Relaxed structures from a DFT study of interstitial Ag at the perfect screw dislocation in ZnS (F-43m)

They can include metastable forms and reference structures, such as a clean host or a free molecule. Learned potentials proposed many of the starting structures, and made any amorphous part.

The defect in the dipole's cell (AgS288Zn288, net moment 1 μB), relaxed in r2SCAN:
577
Lattice="20.1315 -18.6379 1.9058 19.5898 18.6379 -1.9058 0 0 15.2456" pbc="T T T"
S 11.771 8.852 -0.81
Zn 27.186 9.75 -0.759
S 16.171 5.777 -0.584
S 22.777 5.863 -0.571
S 24.979 8.982 -0.618
Zn 13.967 9.635 -0.604
Zn 18.364 6.58 -0.528
S 18.368 8.912 -0.505
Zn 20.56 9.714 -0.504
S 13.968 11.962 -0.497
S 20.552 12.045 -0.366
Zn 16.149 12.773 -0.361
Zn 22.743 12.845 -0.423
S 22.7 15.173 -0.188
S 16.117 15.096 -0.084
Zn 18.291 15.911 -0.085
S 1.884 -0.374 0.173
Zn 4.064 0.432 0.22
Zn 37.19 0.367 0.259
Zn 11.915 -2.745 0.39
S 35.004 -0.44 0.354
S 8.47 -0.348 0.411
S 4.035 2.755 0.445
Zn 32.72 3.448 0.626
Zn 6.225 3.535 0.621
Zn 30.501 0.324 0.698
S 6.229 5.862 0.672
S 30.516 2.665 0.805
S 32.71 5.787 0.775
Zn 8.441 6.594 0.901
Zn 29.7 -5.951 1.005
S 29.747 -3.62 0.975
Zn 28.295 6.616 0.989
Zn 9.793 -5.759 1.125
S 10.661 2.672 1.073
Zn 26.085 3.532 1.14
S 28.29 8.952 1.117
Zn 10.655 9.649 1.061
Zn 10.637 0.346 1.16
S 12.869 5.755 1.171
S 26.086 5.864 1.175
S 7.591 -6.551 1.306
S 28.322 -0.45 1.288
Zn 12.874 3.423 1.285
Zn 15.067 6.542 1.313
Zn 21.667 6.622 1.341
S 15.072 8.873 1.31
Zn 23.867 9.75 1.305
S 9.805 -3.427 1.36
S 17.286 2.682 1.435
S 23.886 2.762 1.374
S 19.475 5.819 1.38
S 21.672 8.953 1.389
Zn 17.263 9.673 1.406
Zn 23.885 0.44 1.547
Zn 19.475 3.489 1.456
S 17.255 12.002 1.536
S 23.862 12.081 1.457
Zn 5.294 -2.657 1.64
S 15.124 -0.464 1.556
Zn 17.306 0.352 1.628
Zn 19.441 12.809 1.557
Zn 31.862 -2.761 1.713
S 21.709 -0.374 1.659
Zn 21.581 15.945 1.749
S 19.4 15.135 1.795
S 19.611 -3.515 2.014
Zn 21.774 -2.691 1.99
Zn 15.246 -2.767 2.054
S 5.17 -0.352 2.108
S 38.307 -0.407 2.138
Zn 0.77 0.398 2.101
S 26.26 -3.45 2.167
Zn 19.756 -15.147 2.321
S 17.508 -6.639 2.337
Zn 19.694 -5.839 2.273
S 13.077 -3.559 2.299
Zn 33.852 0.324 2.302
Zn 7.341 0.452 2.32
S 17.564 -15.943 2.367
S 19.748 -12.817 2.427
Zn 21.943 -12.024 2.442
S 21.944 -9.691 2.424
Zn 17.52 -8.968 2.442
S 24.13 -6.568 2.357
Zn 15.324 -12.082 2.527
Zn 24.142 -8.904 2.498
Zn 13.103 -5.873 2.545
Zn 26.33 -5.789 2.479
Zn 28.415 -2.633 2.511
S 31.665 -0.503 2.495
S 33.831 2.663 2.503
S 7.34 2.768 2.539
S 15.324 -9.751 2.573
S 28.571 -9.711 2.707
Zn 29.405 3.491 2.739
Zn 31.607 6.589 2.706
S 9.551 5.807 2.839
Zn 10.902 -8.915 2.856
Zn 9.546 3.473 2.934
S 29.402 5.827 2.868
S 30.793 -6.661 2.951
S 10.901 -6.581 2.983
S 27.183 2.796 3.043
Zn 11.761 6.553 3.048
S 11.763 8.885 2.988
Zn 27.187 9.752 3.049
Zn 27.14 0.485 3.106
Zn 24.976 6.652 3.093
Zn 6.474 -5.778 3.245
S 11.806 -0.523 3.212
S 13.98 2.638 3.217
S 16.176 5.775 3.23
S 22.781 5.86 3.237
S 24.981 8.982 3.187
Zn 13.963 9.654 3.204
Zn 32.985 -5.891 3.301
Zn 16.174 3.441 3.326
Zn 22.777 3.53 3.283
Zn 18.369 6.577 3.286
S 18.373 8.909 3.309
Zn 20.564 9.712 3.308
S 13.954 11.981 3.309
Zn 8.592 -2.617 3.42
Zn 13.985 0.299 3.42
S 20.589 2.726 3.369
S 20.556 12.042 3.445
Zn 16.142 12.775 3.447
Zn 22.746 12.844 3.388
S 6.424 -3.442 3.496
S 24.976 -0.34 3.465
S 32.934 -3.576 3.615
S 18.428 -0.416 3.561
Zn 20.608 0.399 3.557
S 22.702 15.172 3.621
Zn 35.108 -2.763 3.736
S 16.098 15.1 3.707
Zn 18.276 15.91 3.719
S 22.837 -3.489 3.928
Zn 18.52 -2.733 3.907
Zn 24.974 -2.648 3.897
S 16.35 -3.548 3.98
S 1.883 -0.374 3.985
Zn 4.063 0.433 4.031
Zn 37.176 0.358 4.071
S 20.867 -15.913 4.214
S 20.799 -6.61 4.195
Zn 16.401 -5.869 4.239
Zn 22.988 -5.813 4.229
Zn 11.92 -2.745 4.203
S 34.986 -0.448 4.165
S 8.472 -0.348 4.222
Zn 16.44 -15.186 4.292
Zn 23.057 -15.116 4.26
S 23.053 -12.786 4.35
Zn 18.631 -12.063 4.338
S 18.628 -9.732 4.346
Zn 20.822 -8.94 4.321
S 4.035 2.757 4.257
S 16.434 -12.852 4.416
S 25.253 -9.672 4.421
S 14.213 -6.65 4.44
S 27.453 -6.574 4.42
Zn 6.226 3.54 4.432
Zn 32.724 3.462 4.437
Zn 25.252 -12.004 4.469
Zn 14.216 -8.976 4.492
Zn 30.485 0.367 4.492
S 6.232 5.868 4.484
Zn 27.463 -8.912 4.58
S 29.625 -3.441 4.571
S 30.515 2.702 4.611
S 32.714 5.798 4.586
S 12.009 -9.714 4.732
Zn 8.444 6.607 4.713
Zn 29.638 -5.775 4.763
Zn 28.299 6.632 4.801
Zn 10.645 9.717 4.846
Zn 9.796 -5.758 4.935
S 10.663 2.675 4.883
S 28.293 8.967 4.929
S 28.249 -0.243 5.013
Zn 10.639 0.348 4.971
Zn 26.067 3.583 4.958
S 12.871 5.761 4.969
S 26.083 5.905 4.987
S 7.593 -6.55 5.117
Zn 12.875 3.428 5.091
Zn 15.068 6.551 5.121
S 15.071 8.882 5.114
Zn 23.872 9.748 5.115
S 9.809 -3.426 5.171
S 17.292 2.682 5.249
S 23.886 2.774 5.19
S 19.481 5.818 5.193
Zn 21.674 6.62 5.153
S 21.677 8.952 5.202
Zn 17.264 9.677 5.214
Zn 19.483 3.487 5.271
S 17.256 12.006 5.34
S 23.865 12.079 5.268
S 15.131 -0.462 5.371
Zn 17.314 0.353 5.446
Zn 23.889 0.451 5.371
Zn 19.442 12.81 5.365
Zn 5.296 -2.657 5.45
Zn 31.721 -2.74 5.512
S 21.717 -0.373 5.483
S 19.4 15.136 5.594
Zn 21.581 15.944 5.556
S 19.613 -3.513 5.84
S 26.018 -3.509 5.824
Zn 21.778 -2.69 5.826
Zn 15.254 -2.765 5.875
Zn 28.057 -2.438 5.874
S 5.171 -0.352 5.919
S 38.302 -0.408 5.947
Zn 0.766 0.397 5.912
Zn 19.75 -15.154 6.132
Zn 19.695 -5.838 6.089
S 13.083 -3.555 6.114
Zn 33.837 0.33 6.11
Zn 7.341 0.453 6.13
S 17.558 -15.95 6.177
S 19.743 -12.823 6.237
S 21.933 -9.701 6.234
S 17.509 -6.637 6.151
S 24.099 -6.589 6.164
Zn 15.328 -12.077 6.338
Zn 21.938 -12.031 6.252
Zn 17.522 -8.966 6.254
Zn 24.13 -8.919 6.309
Zn 26.298 -5.814 6.263
S 31.635 -0.471 6.287
S 33.833 2.672 6.311
S 7.34 2.769 6.349
S 15.326 -9.746 6.385
Zn 13.107 -5.868 6.359
S 28.575 -9.695 6.515
Zn 31.617 6.606 6.518
Zn 29.421 3.522 6.559
S 9.551 5.809 6.647
Zn 10.907 -8.907 6.667
S 30.763 -6.581 6.707
Zn 9.546 3.476 6.743
S 29.411 5.855 6.681
S 10.904 -6.573 6.795
Zn 11.761 6.559 6.842
S 11.761 8.89 6.764
Zn 27.159 0.591 6.937
S 27.182 2.884 6.858
Zn 24.979 6.662 6.919
Zn 27.19 9.757 6.864
S 11.807 -0.52 7.022
S 13.981 2.642 7.024
S 16.176 5.78 7.037
S 24.983 8.991 7.004
Zn 13.956 9.67 7.002
Zn 6.476 -5.778 7.056
Zn 32.963 -5.84 7.102
Zn 16.174 3.446 7.135
Zn 22.784 3.536 7.105
S 22.785 5.865 7.054
Zn 18.369 6.581 7.095
S 18.372 8.913 7.118
Zn 20.565 9.713 7.118
S 13.954 11.999 7.095
Zn 8.594 -2.616 7.231
Zn 13.986 0.304 7.229
S 20.596 2.728 7.186
Zn 16.143 12.789 7.248
Zn 22.746 12.842 7.199
S 6.425 -3.442 7.306
S 25.016 -0.314 7.281
S 20.554 12.044 7.254
S 32.909 -3.526 7.388
S 18.439 -0.412 7.38
Zn 20.62 0.4 7.381
S 22.7 15.17 7.43
Zn 35.094 -2.748 7.524
S 16.107 15.114 7.493
Zn 18.286 15.917 7.518
Zn 18.542 -2.728 7.741
Zn 25.011 -2.626 7.705
S 16.367 -3.54 7.801
S 22.872 -3.476 7.766
S 1.882 -0.375 7.794
Zn 4.062 0.431 7.841
Zn 37.175 0.365 7.879
S 20.866 -15.913 8.025
S 20.81 -6.601 8.01
Zn 23.002 -5.803 8.047
Zn 11.921 -2.741 8.015
S 34.984 -0.433 7.969
S 8.472 -0.347 8.032
Zn 16.443 -15.182 8.103
Zn 23.056 -15.115 8.071
Zn 18.635 -12.058 8.15
Zn 20.828 -8.932 8.133
Zn 16.41 -5.862 8.055
S 4.034 2.755 8.067
S 16.439 -12.847 8.227
S 23.054 -12.785 8.161
S 18.635 -9.726 8.158
S 25.255 -9.669 8.232
S 27.466 -6.564 8.21
Zn 6.225 3.536 8.243
Zn 32.745 3.485 8.249
Zn 25.252 -12.002 8.281
Zn 14.224 -8.967 8.304
S 14.221 -6.641 8.254
Zn 30.561 0.396 8.292
S 6.229 5.863 8.294
Zn 27.462 -8.902 8.388
Zn 28.136 -2.362 8.355
S 30.542 2.733 8.422
S 32.727 5.818 8.397
S 12.016 -9.7 8.544
Zn 8.439 6.599 8.523
Zn 29.688 -5.871 8.637
Zn 28.305 6.637 8.62
Zn 9.798 -5.754 8.748
S 10.662 2.675 8.692
S 28.296 8.971 8.744
Zn 10.674 9.619 8.677
S 28.313 -0.112 8.815
Zn 10.638 0.349 8.781
Zn 26.077 3.593 8.805
S 12.867 5.764 8.771
S 26.087 5.914 8.815
S 7.595 -6.545 8.93
Zn 12.873 3.431 8.896
Zn 15.063 6.556 8.925
S 15.064 8.888 8.915
Zn 23.872 9.747 8.933
S 9.81 -3.423 8.983
S 23.897 2.778 9.011
S 19.48 5.823 9.004
Zn 21.674 6.622 8.968
S 21.675 8.954 9.015
Zn 17.258 9.683 9.021
S 29.822 -3.645 9.069
S 17.291 2.688 9.059
Zn 19.482 3.492 9.082
S 17.25 12.014 9.146
S 23.863 12.079 9.082
S 15.13 -0.457 9.181
Zn 23.916 0.454 9.19
Zn 19.439 12.814 9.174
Zn 5.294 -2.659 9.26
S 21.742 -0.369 9.305
Zn 17.313 0.359 9.256
Zn 31.88 -2.744 9.417
S 19.398 15.141 9.402
Zn 21.581 15.945 9.365
S 26.239 -3.413 9.627
S 19.663 -3.499 9.669
Zn 15.255 -2.76 9.686
Zn 21.843 -2.683 9.681
S 5.169 -0.354 9.729
Zn 0.769 0.402 9.721
S 38.305 -0.401 9.754
Zn 19.755 -15.145 9.942
Zn 19.711 -5.825 9.905
S 13.085 -3.552 9.926
Zn 33.861 0.347 9.929
Zn 7.34 0.449 9.94
S 17.563 -15.941 9.988
S 19.752 -12.813 10.048
S 21.951 -9.682 10.045
S 17.524 -6.626 9.964
S 24.149 -6.551 9.972
Zn 15.341 -12.064 10.15
Zn 21.946 -12.016 10.063
Zn 17.533 -8.955 10.066
Zn 24.149 -8.889 10.118
Zn 26.357 -5.756 10.056
S 31.677 -0.462 10.105
S 33.847 2.686 10.125
S 15.337 -9.734 10.197
Zn 13.11 -5.865 10.171
S 7.338 2.765 10.16
S 28.575 -9.706 10.324
Zn 31.62 6.604 10.331
Zn 29.434 3.511 10.378
Zn 10.91 -8.903 10.481
S 9.55 5.8 10.458
S 29.415 5.846 10.496
S 30.832 -6.712 10.557
S 10.907 -6.569 10.608
Zn 9.543 3.467 10.555
S 11.775 8.847 10.608
S 27.203 2.848 10.686
Zn 11.767 6.523 10.666
Zn 24.981 6.654 10.748
Zn 27.189 9.753 10.679
S 11.803 -0.52 10.832
Zn 27.209 0.546 10.833
S 13.976 2.645 10.832
S 16.169 5.784 10.844
S 24.983 8.984 10.823
Zn 13.964 9.646 10.822
Zn 32.992 -5.872 10.922
Zn 6.474 -5.778 10.869
Zn 16.169 3.45 10.942
Zn 22.786 3.534 10.923
S 22.784 5.863 10.869
Zn 18.363 6.585 10.903
S 18.366 8.917 10.926
Zn 20.559 9.716 10.928
S 13.969 11.973 10.924
Zn 8.59 -2.617 11.042
Zn 13.98 0.306 11.037
S 20.596 2.732 10.997
Zn 22.742 12.844 11.01
S 6.421 -3.442 11.118
Ag 28.313 -2.518 11.089
S 25.041 -0.305 11.111
S 20.55 12.047 11.065
Zn 16.151 12.781 11.067
S 18.44 -0.407 11.188
Zn 20.622 0.406 11.187
S 22.697 15.173 11.242
S 33.035 -3.557 11.255
S 16.135 15.106 11.334
Zn 18.307 15.917 11.341
Zn 35.182 -2.739 11.35
Zn 18.545 -2.724 11.546
Zn 25.202 -2.6 11.547
S 16.37 -3.537 11.609
S 23.022 -3.451 11.6
S 1.883 -0.373 11.604
Zn 4.063 0.432 11.652
Zn 37.19 0.374 11.693
S 20.868 -15.909 11.835
S 20.84 -6.583 11.82
Zn 11.916 -2.742 11.824
S 35.006 -0.428 11.787
S 8.469 -0.349 11.844
Zn 16.454 -15.17 11.916
Zn 23.058 -15.112 11.882
Zn 20.841 -8.918 11.943
Zn 16.413 -5.859 11.865
Zn 23.035 -5.788 11.855
S 4.034 2.755 11.878
S 16.448 -12.837 12.04
S 23.056 -12.781 11.972
Zn 18.644 -12.048 11.961
S 18.647 -9.715 11.969
S 25.26 -9.665 12.041
S 27.48 -6.555 12.032
Zn 25.254 -11.999 12.09
Zn 14.227 -8.966 12.116
S 14.224 -6.64 12.065
Zn 30.524 0.341 12.119
Zn 6.224 3.535 12.054
Zn 32.735 3.467 12.062
S 6.227 5.862 12.105
Zn 27.467 -8.897 12.192
S 30.538 2.689 12.237
S 32.722 5.803 12.21
Zn 8.438 6.593 12.332
S 12.018 -9.7 12.356
Zn 29.741 -5.959 12.437
Zn 28.302 6.621 12.433
S 10.66 2.671 12.506
Zn 10.67 9.599 12.501
Zn 9.795 -5.756 12.56
S 29.913 -3.687 12.636
S 28.346 -0.373 12.603
Zn 10.636 0.345 12.594
Zn 26.097 3.543 12.637
S 12.869 5.751 12.599
S 26.091 5.874 12.634
S 28.293 8.957 12.556
S 7.593 -6.548 12.743
Zn 12.874 3.42 12.715
Zn 15.065 6.544 12.743
S 15.069 8.875 12.737
Zn 23.867 9.75 12.743
S 9.805 -3.425 12.795
S 23.897 2.766 12.826
S 19.473 5.825 12.813
Zn 21.667 6.625 12.777
S 21.671 8.956 12.824
Zn 17.26 9.677 12.837
S 17.283 2.689 12.866
Zn 19.473 3.494 12.889
S 23.86 12.081 12.893
S 15.123 -0.458 12.988
Zn 23.914 0.442 13.013
S 17.254 12.006 12.967
Zn 19.441 12.812 12.99
Zn 5.292 -2.659 13.073
S 21.737 -0.371 13.109
Zn 17.304 0.36 13.059
Zn 31.928 -2.771 13.22
S 19.402 15.138 13.228
Zn 21.583 15.946 13.182
S 19.674 -3.499 13.463
Zn 15.245 -2.762 13.489
Zn 21.858 -2.687 13.46
S 5.168 -0.353 13.541
Zn 0.775 0.402 13.534
S 26.332 -3.469 13.643
S 38.313 -0.402 13.569
Zn 19.716 -5.826 13.71
S 13.077 -3.556 13.734
Zn 33.857 0.334 13.742
S 17.568 -15.936 13.802
Zn 19.76 -15.143 13.755
S 17.527 -6.627 13.772
S 24.136 -6.572 13.791
Zn 7.339 0.449 13.753
S 19.751 -12.812 13.861
Zn 21.946 -12.02 13.875
S 21.946 -9.687 13.857
Zn 17.533 -8.957 13.876
Zn 24.145 -8.908 13.929
Zn 26.337 -5.822 13.905
S 31.678 -0.493 13.933
S 33.841 2.673 13.939
Zn 15.335 -12.07 13.961
S 15.335 -9.739 14.008
Zn 13.105 -5.869 13.981
S 7.338 2.765 13.972
S 28.571 -9.712 14.135
Zn 31.606 6.584 14.141
Zn 29.412 3.468 14.177
Zn 10.906 -8.911 14.293
Zn 28.527 -3.199 14.3
S 9.549 5.8 14.271
S 29.403 5.809 14.306
S 30.827 -6.729 14.396
S 10.903 -6.577 14.419
Zn 9.543 3.467 14.367
S 27.214 2.7 14.495
Zn 11.764 6.526 14.487
Zn 24.975 6.652 14.545
S 11.803 -0.523 14.645
Zn 27.236 0.344 14.575
Zn 32.995 -5.909 14.741
Zn 6.472 -5.778 14.68
S 13.976 2.639 14.651
Zn 22.772 3.534 14.723
S 20.584 2.73 14.801
Zn 16.169 3.444 14.758
S 6.42 -3.442 14.93
Zn 8.589 -2.617 14.854
S 25.029 -0.364 14.921
Zn 13.981 0.301 14.851
S 18.424 -0.412 14.989
Zn 20.603 0.404 14.985
S 33.027 -3.589 15.079
Zn 35.178 -2.751 15.174
Zn 18.526 -2.73 15.329
S 16.355 -3.545 15.409
S 22.956 -3.474 15.403
Zn 25.132 -2.657 15.444
S 20.869 -15.909 15.648
S 20.822 -6.597 15.632
Zn 16.448 -15.177 15.728
Zn 23.059 -15.114 15.694
Zn 16.405 -5.867 15.671
Zn 23.014 -5.803 15.671
S 23.053 -12.785 15.784
Zn 18.638 -12.055 15.773
S 18.639 -9.723 15.781
Zn 20.833 -8.929 15.756
S 16.441 -12.844 15.852
Zn 25.251 -12.007 15.903
S 25.252 -9.675 15.856
Zn 14.217 -8.976 15.926
S 14.216 -6.65 15.874
S 27.463 -6.588 15.868
Zn 27.463 -8.927 16.013
S 12.01 -9.718 16.166
